At the DFT (PBEsol) level, a single Ru adatom at a type-A step edge (square microfacet) of Mg(0001) (remark: the same calculation in r2SCAN+rVV10 missed its lab check on barriers; the adatom is metastable, as it's lower once it enters or rearranges the surface; it may sink or react before it hops) shows a hopping activation energy on the upper side of the step, on the terrace of 0.074 eV and a hopping activation energy along the base of the step of 0.818 eV.

At the r2SCAN+rVV10//rev-vdW-DF2 level, the reaction CH3CC* → CH2CC* + H* on Al-terminated D023-ZrAl3(110) (remark: the same calculation in rev-vdW-DF2 missed its lab check) shows a forward barrier E<sub>a</sub>,fwd, referenced to the adsorbed reactant of 1.14 eV.

At the rev-vdW-DF2 level, the reaction Al(CH3)3* → Al(CH3)2* + CH3* on Al-terminated RuAl(100) precovered with 3.1 (Cp) per nm² (1.61 nm² cell) (remark: this method puts whole depositions too far uphill; an adsorbed state may be short-lived) shows a ΔE<sub>rxn</sub> (species adsorbed separately) of 0.14 eV.

At the PBEsol on r2SCAN geometries level, one impact of a neutral 15 eV Ar atom on Mo(110), with half a layer of O in threefold hollows (2×1) (incident along the normal, aimed at a point 0.1 Å from the middle of the widest gap between the top atoms, on a line that passes 1.57 Å from Mo 0.1 Å below the top and 1.60 Å from Mo 0.1 Å below the top, slab at 0 K, at the moment of the greatest force on the projectile) (remark: not checked against measurements; one trajectory, not a mean) shows a PE vs. resting slab + distant projectile of 9.43 eV.

At the PBEsol ΔSCF on r2SCAN+rVV10 geometries level, an F atom (in C5HF6O2; bonded to C; one of 6 alike) of reacted hexafluoroacetylacetone (enol) (split into C5HF6O2 (on Zn) and H (on O)) on hydroxylated wurtzite ZnO(10-10) with 3.0 on-top OH, 3.0 μ-OH and 3.0 H<sub>2</sub>O per square nanometre (surface coverage 0.75 nm⁻²) (remark: not checked against measurements; other products may be lower) shows a F 1s binding energy shift with respect to F bonded to C in Hhfac vapor, average of 6 like atoms of -1.47 eV.

According to rev-vdW-DF2//r2SCAN+rVV10, the etch step (*C)SiH3 + *Si-H → *C-*Si + SiH4(g), where the two that stay were already bonded before the step (SiH4 leaving, with a neighbour's H; once the site has reacted with 2 H2) on H-terminated 4H-SiC(0001) (one H per surface Si atom) (computational cell spanning 0.98 nm² in the surface plane) (remark: r2SCAN+rVV10 missed its lab check on desorption; may include the relief of strain in an etched pit; on the hexagonally stacked one of this polytype's two terraces) has a reaction energy (products separated) of 1.11 eV.

According to RPBE + dilute-defect thermodynamics with r2SCAN vibrations, V<sub>Si</sub> in WSi<sub>2</sub> in I4/mmm, #139 (remark: the same calculation in r2SCAN missed its lab check on diffusion in compounds; may not be converged with the cell's size) has a log10 c<sub>eq</sub> (per lattice site) at 400 °C, stoichiometric composition of -12.3, a log10 c<sub>eq</sub> (per lattice site) at 400 °C, Si-rich by 0.2 at.% of -17.3 and a log10 c<sub>eq</sub> (per lattice site) at 400 °C, W-rich by 0.2 at.% of -2.9.

At the TASK on r2SCAN geometries level, MgZnO<sub>2</sub>(Pmc21):Ga_Mg 6.25%, 1.3×10²¹ cm⁻³ (chemically ordered alloy, periodic neutral impurities, r2SCAN lattice of the undoped host, spin-orbit coupling neglected) (remark: not checked against measurements) shows a band velocity renormalization v/v<sub>undoped</sub> at the Fermi surface (corrected for Brillouin-zone folding) of 0.99, a Bloch spectral weight of the unfolded band at the Fermi level E<sub>F</sub> of 91 %, a Ga character of the band at the Fermi surface of 6.3 % and a pre-doping band weight on the replaced atom at E<sub>F</sub> of 0.5 %.

At the B3LYP-D4/C-PCM level, the intermediate formed when ClO⁻ oxidizes the Si-Si bond of the silicon model cluster SiH<sub>2</sub>F-SiH<sub>3</sub> in water (3 further explicit waters, etchant at 1 mol/L, multistep oxidation; at this point: adduct) shows a length of the Si–Si bond to the leaving group of 2.369 Å, a silicon–oxygen distance in the new bond of 1.876 Å and a ∠(new ligand–central atom–leaving group) of 85 deg.

According to DFT (r2SCAN), the (C<sub>O</sub> + Hf<sub>Al</sub>) complex in alpha-Al<sub>2</sub>O<sub>3</sub> (charge 0, C1 symmetry, local vibrational mode: the only one) has a fraction of the mode's kinetic energy localized on the defect's C atom of 0.76, a normalized kinetic energy distribution (KED) weight in the mode for a neighboring Al atom 1.91 Å away from the defect's C of 0.07, a normalized kinetic energy distribution (KED) weight in the mode for a neighboring Al atom 1.93 Å away from the defect's C of 0.02 and an angle of the mode eigenvector to the crystallographic c axis at the defect's carbon atom of 42 deg.

According to binary-encounter-Bethe (BEB) theory on G0W0 levels//ωB97X-D3(BJ), gaseous Sn(NEtMe) (name: (ethylmethylamido)tin) (remark: not checked against measurements) has a total electron impact ionisation cross-section at 50 eV of 16.2 Å², a total electron impact ionisation cross-section at 70 eV of 16.5 Å², a total electron impact ionisation cross-section at 100 eV of 15.6 Å², a total electron impact ionisation cross-section at 200 eV of 11.9 Å², a total electron impact ionisation cross-section at 500 eV of 6.75 Å² and a total electron impact ionisation cross-section at 1000 eV of 4.04 Å².

At the RPBE//r2SCAN+rVV10 level, the ligand transfer Cl* + HCOOH → HCOO* + HCl, which hands HCOO to a top Hf atom (originally bonded to 4 O and 3 Cl) on chlorinated monoclinic HfO2(-111), with 9.2 Cl per nm² (1.31 nm² cell) (remark: not checked against measurements; a far lower form of the product probably exists; includes the strain of a crowded layer) shows a reaction energy from the separated reactants to the adsorbed products, before desorption of 0.54 eV.

At the optB88-vdW//rev-vdW-DF2 level, SiHCl<sub>3</sub>(ads) on NbSi<sub>2</sub>(10-12) (Si-term., 3.9 N(CH<sub>3</sub>)<sub>2</sub>/nm² preadsorbed) (1.53 nm² of surface per periodic cell) (remark: the same calculation in rev-vdW-DF2 missed its lab check on clean surfaces; an adsorbed state may be short-lived) shows a weakening of adsorption relative to the clean surface (positive if weaker) of -0.04 eV.

According to r2SCAN+rVV10, one triplet O2 molecule in borophosphosilicate glass with three B and two P to 14 Si (modelled as Si28B6P4O75) (at one cell's bottleneck, in a ring of 5 Si, 3 B, 2 P and 10 O atoms, centred 2.05 Å from the nearest atom of the undisturbed glass, closest contact O to B 2.48 Å) (remark: not checked against measurements; the glass is a bond-switching model; the search can miss sites where the gas takes an electron or reacts) has an activation energy for permeation, from the gas phase to the top of the easiest path through the glass of 0.69 eV, a diffusion energy barrier ΔE<sub>diff</sub> (top of the easiest pathway through the glass, with the lowest-energy site as zero) of 1.02 eV and a permeation-barrier zero-point correction ΔE<sub>ZPE</sub> of 0.05 eV.

At the DFT (r2SCAN) level, interfacial diffusion of H at the Rh(111)/α-quartz SiO<sub>2</sub>(0001) coincidence interface with O termination (13:4 coincidence cell, rotation angle 13.9°, SiO<sub>2</sub> strained by -1.5% and -1.5%) (remark: this method missed its lab check; an idealized interface; some host atoms leave their sites in the lowest form; a lower state lies just beyond the searched zone) shows an energy of the H interstitial relative to the lowest-energy H configuration there of 0.00 eV.

At the rev-vdW-DF2 level, the dissociation step *SiF<sub>2</sub>N(CH<sub>3</sub>)<sub>2</sub> → *N(CH<sub>3</sub>)<sub>2</sub> + *SiF<sub>2</sub> on the (110) facet of CoSi<sub>2</sub> terminated by both Co and Si (remark: this method missed its lab check; the saddle has no imaginary mode on a rigid slab) shows a forward barrier E<sub>a</sub>,fwd, referenced to the adsorbed reactant of 0.69 eV.